DFT results

crystal  functional  remark  result
Tl(0001) on KBr(110) (rock salt structure)  r²SCAN+rVV10 with HSE06 band edges  -  electron barrier height 2.17 eV
orthorhombic Y3Ge4 (001)/cubic copper niobium sulfide (110)  r²SCAN+rVV10 with HSE06 band edges  this method failed a lab check: a barrier's change between two metals on one substrate  electron barrier height 0.93 eV; hole barrier height 1.65 eV